First-principles data

diamond-cubic Ge (space group Fd-3m), interstitial Cr | r2SCAN | minimum Cr–Ge interatomic distance in charge state +1: 2.54 Å